First-principles data

With DFT-r2SCAN, we obtain for Cd on the Sn site (Cd_Sn) in hexagonal ZrIrSn [P-62c] (1 in 12) (remark: doubtful) a substitution energy E_sub of 0.93 eV.
Calculations on Sb on the Mg site (Sb_Mg) in pyrite-type magnesium dioxide (1 in 16) with DFT (LDA) (remark: doubtful: it includes the strain energy of another functional's geometry) yield a substitution energy E_sub of 6.65 eV.
With DFT-PBEsol, we obtain for Zn on the Fe site (Zn_Fe) in tetragonal FePt3 [P4/mmm] (1 in 8) a substitution energy E_sub of -0.68 eV.
Calculations on Pb on the In site (Pb_In) in tetragonal Mg2AuIn [P4/mmm] (1 in 8) with N12 (remark: doubtful: it includes the strain energy of another functional's geometry) yield a substitution energy E_sub of 0.36 eV.
With DFT-r2SCAN, we obtain for Fe substituting for Pt (next to 12 Cu) in Pt3AgCu8 [Pmmm] (1 in 12) a substitution energy E_sub of 1.31 eV.
Calculations on Si on the C site (Si_C) (next to 3 Ta and 3 Ti) in trigonal Ti2TaAlC2 [P-3m1] (1 in 16) with DFT-HSE06 yield a substitution energy E_sub of 4.20 eV.
Calculations on Pb on the Si site (Pb_Si) (3-fold site) in monoclinic Sc2FeSi2 [C2/m] (1 in 12) with DFT-r2SCAN yield a substitution energy E_sub of 2.67 eV.
With DFT-r2SCAN, we obtain for Ga on the In site (Ga_In) (site 1 of 2) in tetragonal In3AlP4 [I-42m] (1 in 12) a substitution energy E_sub of -0.19 eV.
With SevenNet-l3i5 (machine-learned potential), we obtain for Hf on the Ta site (Hf_Ta) in orthorhombic Ti2TaSi6 [C222] (1 in 4) a substitution energy E_sub of -0.15 eV.
Calculations on Ti on the Sn site (Ti_Sn) in NiAs-type SnCu [P63/mmc] (1 in 16) with DFT (LDA) (remark: doubtful: it includes the strain energy of another functional's geometry) yield a substitution energy E_sub of 1.08 eV.
Calculations on Nb on the vanadium site (Nb_V) (site 2 of 2) in monoclinic V3Mo8 [C2/m] (1 in 9) with DFT-HSE06 (remark: doubtful: it includes the strain energy of another functional's geometry) yield a substitution energy E_sub of 0.22 eV.
With r2SCAN+SOC, we obtain for Sn on the As site (Sn_As) (9-fold site) in hexagonal CaRh6As4 [P-6m2] (1 in 12) (remark: doubtful: it includes the strain energy of another functional's geometry) a substitution energy E_sub of 0.54 eV.
Calculations on Sn substituting for Te in Cu2CdGeTe4 [I-42m] (1 in 16) with WC (remark: doubtful: it includes the strain energy of another functional's geometry) yield a substitution energy E_sub of 1.00 eV.
Calculations on Pd substituting for Ni in Pt2Ni2GeSi [P4mm] (1 in 8) with DFT-PBEsol yield a substitution energy E_sub of 0.24 eV.
With DFT-HSE06, we obtain for Sn on the As site (Sn_As) in rhombohedral Sc8As3SeS4 [R-3m] (1 in 6) a substitution energy E_sub of 2.45 eV.
Calculations on Bi substituting for Te in Ag2ZnGeTe4 [I-42m] (1 in 16) with optPBE-vdW (remark: doubtful: it includes the strain energy of another functional's geometry) yield a substitution energy E_sub of 0.90 eV.
With DFT-PBEsol, we obtain for Al substituting for In in Ag5InSn [C2/c] (1 in 4) a substitution energy E_sub of -0.13 eV.
With r2SCAN+D3(BJ)-ATM, we obtain for Cd on the Si site (Cd_Si) in A15 Nb3Si (1 in 8) a substitution energy E_sub of 2.44 eV.
With DFT-PBEsol, we obtain for I substituting for Te (4-fold site) in K6InTe4Cl [P63mc] (1 in 8) a substitution energy E_sub of 0.07 eV.
With DFT-r2SCAN, we obtain for Zn on the Cu site (Zn_Cu) in tetragonal Pd2Cu [I4/mmm] (1 in 9) a substitution energy E_sub of -1.19 eV.
With r2SCAN+rVV10, we obtain for Se on the Te site (Se_Te) (site 3 of 5) in monoclinic Ge7S2Te5 [Cm] (1 in 15) a substitution energy E_sub of -0.26 eV.
With DFT-r2SCAN, we obtain for Sn on the Mg site (Sn_Mg) (next to 2 Ag, 1 Au, 5 La and 4 Mg) in orthorhombic Mg4La2AuAg [Amm2] (1 in 16) a substitution energy E_sub of -0.65 eV.
Calculations on S substituting for N (next to 2 Ru) in La2RuN3 [Immm] (1 in 15) with DFT-HSE06 (remark: doubtful: the run may have ended in a false, metastable or unconverged electronic or spin state) yield a substitution energy E_sub of -0.28 eV.
With TM, we obtain for Ga substituting for Tc in SrTcO3 [C2/m, monoclinic] (1 in 6) (remark: doubtful: it includes the strain energy of another functional's geometry) a substitution energy E_sub of 1.47 eV.
With DFT-HSE06, we obtain for In on the Cd site (In_Cd) (site 1 of 3) in tetragonal Cd6S5Se [P-4m2] (1 in 12) (remark: doubtful: it includes the strain energy of another functional's geometry) a substitution energy E_sub of 1.16 eV.
With DFT-PBEsol, we obtain for Ge on the Bi site (Ge_Bi) (site 2 of 2) in rhombohedral CaBi2HfO6 [R3] (1 in 6) a substitution energy E_sub of 1.11 eV.
With DFT (LDA), we obtain for Ru on the Fe site (Ru_Fe) in tetragonal FeIr7 [I4/mmm] (1 in 4) (remark: doubtful: it includes the strain energy of another functional's geometry) a substitution energy E_sub of 0.14 eV.
With DFT-HSE06, we obtain for Lu on the La site (Lu_La) in hexagonal LaCo2 [P6/mmm] (1 in 8) (remark: doubtful: it includes the strain energy of another functional's geometry) a substitution energy E_sub of -0.26 eV.
Calculations on Ta substituting for Co in B2 CoGa [Pm-3m] (1 in 16) with PET-OMat-S (machine-learned potential) yield a substitution energy E_sub of 1.70 eV.
Calculations on C substituting for B in CsB3H3 [Fm-3m] (1 in 24) with DFT-HSE06 (remark: doubtful: it includes the strain energy of another functional's geometry) yield a substitution energy E_sub of 3.17 eV.
Calculations on As on the Te site (As_Te) in rhombohedral ScTlTe2 [R-3m] (1 in 14) with DFT-HSE06 yield a substitution energy E_sub of 1.21 eV.
Calculations on Sr on the Y site (Sr_Y) in tetragonal CaYIn6 [P4/mmm] (1 in 4) with r2SCAN+SOC (remark: doubtful: it includes the strain energy of another functional's geometry) yield a substitution energy E_sub of 0.63 eV.